r2SCAN on HSE06 geometries run on wurtzite AlN, Au(Al), -1 charge state, S = 1/2, near-C3v symmetry finished: total spin population on the Al atoms = 0.03 electrons, total spin population on the Au atoms = 0.38 electrons, total spin population on the N atoms = 0.60 electrons